Q: What does r²SCAN+rVV10 give for HgGe$_{2}$I$_{4}$ [R$\bar{3}$m]?
A: The average QTAIM atomic volume of Hg is 43.0 Å3, the average QTAIM atomic volume of Ge is 19.1 Å3 and the average QTAIM atomic volume of I is 42.2 Å3.

Task: estimate the r²SCAN+rVV10 result for Cs$_{3}$Cu$_{3}$As$_{2}$ [R$\bar{3}$m].
Answer: average QTAIM atomic volume of Cs 35.8 Å3, average QTAIM atomic volume of Cu 20.8 Å3 and average QTAIM atomic volume of As 32.8 Å3

Q: What does r2SCAN give for Sr$_{3}$Sn$_{2}$O$_{7}$ [I4/mmm]?
A: The average QTAIM atomic volume of Sr is 17.0 Å3, the average QTAIM atomic volume of Sn is 9.2 Å3 and the average QTAIM atomic volume of O is 14.5 Å3.

Task: estimate the r2SCAN result for La$_{2}$IrCu$_{3}$Ga$_{4}$ [P$\bar{4}$m2].
Answer: average QTAIM atomic volume of La 21.6 Å3, average QTAIM atomic volume of Ir 23.6 Å3, average QTAIM atomic volume of Cu 16.4 Å3 and average QTAIM atomic volume of Ga 17.0 Å3

Q: What does r2SCAN give for Mg$_{4}$PdIn$_{3}$ [P4/mmm]?
A: The average QTAIM atomic volume of Mg is 7.3 Å3, the average QTAIM atomic volume of Pd is 30.5 Å3 and the average QTAIM atomic volume of In is 35.8 Å3.

Q: What does r2SCAN give for BiTiSbO6 [P312]?
A: The average QTAIM atomic volume of Bi is 17.9 Å3, the average QTAIM atomic volume of Ti is 6.8 Å3, the average QTAIM atomic volume of Sb is 8.9 Å3 and the average QTAIM atomic volume of O is 14.0 Å3.

Q: What does r²SCAN+U give for BaAcFeO$_{4}$ [I4mm]?
A: The average QTAIM atomic volume of Ba is 22.0 Å3, the average QTAIM atomic volume of Fe is 7.5 Å3, the average QTAIM atomic volume of Ac is 21.4 Å3 and the average QTAIM atomic volume of O is 13.5 Å3.

Q: What does r2SCAN give for La$_{2}$WO$_{6}$ [P2$_{1}$2$_{1}$2$_{1}$]?
A: The average QTAIM atomic volume of La is 18.7 Å3, the average QTAIM atomic volume of W is 9.0 Å3 and the average QTAIM atomic volume of O is 14.7 Å3.

Task: estimate the r2SCAN result for Mn$_{4}$As$_{3}$P [Pmm2].
Answer: average QTAIM atomic volume of Mn 11.3 Å3, average QTAIM atomic volume of As 22.4 Å3 and average QTAIM atomic volume of P 21.4 Å3

Task: estimate the r2SCAN result for HfTiSnC [P$\bar{6}$m2].
Answer: average QTAIM atomic volume of Hf 13.6 Å3, average QTAIM atomic volume of Ti 10.1 Å3, average QTAIM atomic volume of Sn 26.8 Å3 and average QTAIM atomic volume of C 14.1 Å3

Q: What does r2SCAN give for SrMg$_{2}$Au [Cmcm]?
A: The average QTAIM atomic volume of Sr is 22.2 Å3, the average QTAIM atomic volume of Mg is 15.9 Å3 and the average QTAIM atomic volume of Au is 50.6 Å3.

Q: What does r2SCAN give for Bi$_{13}$O$_{20}$ [I23]?
A: The average QTAIM atomic volume of Bi is 20.0 Å3 and the average QTAIM atomic volume of O is 14.5 Å3.

Task: estimate the r2SCAN result for LaY$_{3}$B$_{24}$ [Pmmm].
Answer: average QTAIM atomic volume of La 19.3 Å3, average QTAIM atomic volume of Y 15.2 Å3 and average QTAIM atomic volume of B 8.8 Å3

Task: estimate the r2SCAN result for La$_{3}$Fe$_{2}$Ge$_{2}$N$_{3}$ [I4/mmm].
Answer: average QTAIM atomic volume of La 20.0 Å3, average QTAIM atomic volume of Fe 13.5 Å3, average QTAIM atomic volume of Ge 17.3 Å3 and average QTAIM atomic volume of N 15.7 Å3

Q: What does r²SCAN+rVV10 give for P$_{2}$Te$_{4}$O$_{13}$ [P2$_{1}$/c]?
A: The average QTAIM atomic volume of P is 2.8 Å3, the average QTAIM atomic volume of Te is 15.8 Å3 and the average QTAIM atomic volume of O is 14.6 Å3.

Task: estimate the r2SCAN result for Y$_{2}$PdN$_{2}$ [I4/mmm].
Answer: average QTAIM atomic volume of Y 13.1 Å3, average QTAIM atomic volume of Pd 22.0 Å3 and average QTAIM atomic volume of N 13.6 Å3

Task: estimate the r2SCAN result for BiTiNbO$_{6}$ [P1].
Answer: average QTAIM atomic volume of Bi 17.9 Å3, average QTAIM atomic volume of Ti 7.1 Å3, average QTAIM atomic volume of Nb 9.3 Å3 and average QTAIM atomic volume of O 14.4 Å3

Task: estimate the r2SCAN result for YBiO4 [I41/a].
Answer: average QTAIM atomic volume of Y 11.9 Å3, average QTAIM atomic volume of Bi 13.5 Å3 and average QTAIM atomic volume of O 13.4 Å3

Q: What does r2SCAN give for Mg$_{3}$TeO$_{6}$ [P2$_{1}$/c]?
A: The average QTAIM atomic volume of Mg is 4.9 Å3, the average QTAIM atomic volume of Te is 8.2 Å3 and the average QTAIM atomic volume of O is 13.5 Å3.

Q: What does r²SCAN+U give for CaMnO$_{2}$ [P2$_{1}$/m]?
A: The average QTAIM atomic volume of Ca is 11.0 Å3, the average QTAIM atomic volume of Mn is 10.3 Å3 and the average QTAIM atomic volume of O is 13.9 Å3.

Q: What does r2SCAN give for ScPt$_{2}$In [P4/mmm]?
A: The average QTAIM atomic volume of Sc is 9.9 Å3, the average QTAIM atomic volume of Pt is 22.6 Å3 and the average QTAIM atomic volume of In is 15.6 Å3.

Q: What does r2SCAN give for Hf$_{4}$Mn$_{7}$Ge$_{6}$ [Im$\bar{3}$m]?
A: The average QTAIM atomic volume of Hf is 14.4 Å3, the average QTAIM atomic volume of Mn is 13.1 Å3 and the average QTAIM atomic volume of Ge is 19.0 Å3.

Task: estimate the r²SCAN+rVV10 result for C$_{20}$H$_{14}$N$_{4}$ [P$\bar{1}$].
Answer: average QTAIM atomic volume of C 10.8 Å3, average QTAIM atomic volume of H 6.3 Å3 and average QTAIM atomic volume of N 13.1 Å3

Task: estimate the r²SCAN+rVV10 result for CsAl3S5 [P21/c].
Answer: average QTAIM atomic volume of Cs 38.2 Å3, average QTAIM atomic volume of Al 5.2 Å3 and average QTAIM atomic volume of S 35.7 Å3

Q: What does r2SCAN give for Sc$_{2}$TiRh$_{5}$Si$_{2}$ [P4/mbm]?
A: The average QTAIM atomic volume of Sc is 10.3 Å3, the average QTAIM atomic volume of Ti is 10.1 Å3, the average QTAIM atomic volume of Rh is 19.8 Å3 and the average QTAIM atomic volume of Si is 10.8 Å3.

Q: What does r2SCAN give for Tm$_{10}$S$_{19}$ [P4$_{2}$/n]?
A: The average QTAIM atomic volume of Tm is 13.9 Å3 and the average QTAIM atomic volume of S is 22.5 Å3.

Task: estimate the r2SCAN result for Pd4Al3Ge [R3].
Answer: average QTAIM atomic volume of Pd 20.4 Å3, average QTAIM atomic volume of Al 6.8 Å3 and average QTAIM atomic volume of Ge 14.5 Å3

Task: estimate the r2SCAN result for Mg2Ag3Ga2 [Immm].
Answer: average QTAIM atomic volume of Mg 6.5 Å3, average QTAIM atomic volume of Ag 23.1 Å3 and average QTAIM atomic volume of Ga 21.8 Å3

Q: What does r²SCAN+rVV10 give for BaHf4S8 [R-3m]?
A: The average QTAIM atomic volume of Ba is 29.2 Å3, the average QTAIM atomic volume of Hf is 12.4 Å3 and the average QTAIM atomic volume of S is 29.6 Å3.

Q: What does r2SCAN give for LaZrPd$_{4}$Al$_{2}$ [P$\bar{6}$m2]?
A: The average QTAIM atomic volume of La is 22.1 Å3, the average QTAIM atomic volume of Zr is 14.2 Å3, the average QTAIM atomic volume of Pd is 23.6 Å3 and the average QTAIM atomic volume of Al is 10.0 Å3.

Q: What does r²SCAN+rVV10 give for C14H8Fe2N2O8Se2 [P21]?
A: The average QTAIM atomic volume of N is 9.2 Å3, the average QTAIM atomic volume of H is 5.6 Å3, the average QTAIM atomic volume of Fe is 9.9 Å3, the average QTAIM atomic volume of C is 9.9 Å3, the average QTAIM atomic volume of O is 18.7 Å3 and the average QTAIM atomic volume of Se is 27.6 Å3.

Task: estimate the r2SCAN result for K3PbIrO6 [R-3c].
Answer: average QTAIM atomic volume of K 19.1 Å3, average QTAIM atomic volume of Pb 19.4 Å3, average QTAIM atomic volume of Ir 10.9 Å3 and average QTAIM atomic volume of O 15.3 Å3